| crystal | case | theory | remark | forward barrier from the local minimum just before the transition state [eV] | reverse barrier from the local minimum just after the transition state [eV] |
|---|---|---|---|---|---|
| the reaction Ru(dmbd)(CO)* → Ru(dmbd)* + CO* on Ru(0001) | dmbd: 2,3-dimethylbutadiene | non-spin-polarized r²SCAN+rVV10//rev-vdW-DF2 | the same calculation in rev-vdW-DF2 missed its lab check; these minima needn't be the lowest | 0.075 | 0.003 |